Simulation summary

- freestanding (10$\bar{1}$0)-oriented film of wurtzite AlN (P63mc, 5 cation layers thick), without adsorbed species: r²SCAN+rVV10 (remark: not checked against measurements) surface stress along the cell's 3.10 Å edge (positive if tensile) -3.77 N/m, surface stress perpendicular to the cell's 3.10 Å edge (positive if tensile) -5.81 N/m, magnitude of the shear surface stress along the cell's 3.10 Å edge 0.00 N/m